Calculated properties

TiCo4Ge6(001) slab (I-42m, No. 121), slab thickness = 12.7 Å
functional: MACE-MPA-0 (machine-learned potential)
surface energy: 1.37 J/m²

ordered MgGeP0.5Sb0.5As (C2, No. 5)
functional: DFT (PBEsol)
bulk modulus: 55 GPa

NaTi5Se8 (C2/m, No. 12), neutral Ti-site vacancy (V_Ti) (site 3 of 3), 28-atom supercell
functional: GFN1-xTB (tight binding)
density of states within about 0.4 eV of the Fermi level: 2.129 states/eV per atom

Sc5Co2 (C2/c, No. 15)
functional: r2SCAN meta-GGA
energy of formation: -0.17 eV per atom

Y4ZnAl3 (P4/mmm), (110) surface, 10.0 Å film
functional: r2SCAN meta-GGA
surface energy: 1.13 J/m²

Cs3RbNa2As2 (P3m1)
functional: HSE06 hybrid DFT
theoretical band gap: 0.75 eV

theta-TaN, Nb substitutional on Ta (Nb_Ta), x_Nb = 5.56%
functional: TPSS
density of states within about 0.4 eV of the Fermi level: 0.052 states/eV per atom

Sr2Rh2Ga3 (C2/m), Ni substituting for Rh, 1 in 8
functional: r²SCAN+rVV10
substitution energy: 0.81 eV

Hf3NbCN2(010) slab (Imm2, No. 44), slab thickness = 6.8 Å
functional: HSE06 hybrid DFT
theoretical band gap: 0.00 eV

SrGe2As2 (R-3m), sheet, 2 layers
functional: HSEsol
electron affinity: 3.74 eV

Ba5Ta2Nb2O15 (P3m1)
functional: r2SCAN meta-GGA
theoretical band gap: 3.30 eV

Sr3BiO6 (R-3, No. 148), Sb substitutional on Bi (Sb_Bi), sublattice concentration 1/4
functional: TASK
density of states within about 0.4 eV of the Fermi level: 1.037 states/eV per atom